GaAs, Se–vacancy complex (Se_{As}–Vac_{Ga}), charge 0, spin 1, about Cs symmetry, nucleus: As with 4 Ga at 2.45 to 2.48 Å, 4.09 Å from the atom with the most spin, mean of 2 alike
functional: PBEsol on HSE06 geometries
remark: the ground state is unsure; the isotropic part lacks core polarization; in a test radical the isotropic part was over 25% off the all-electron value
isotropic ⁷⁵As hyperfine coupling a: 10.3 MHz
axial ⁷⁵As hyperfine coupling b (A∥ = a + 2b): 6.90 MHz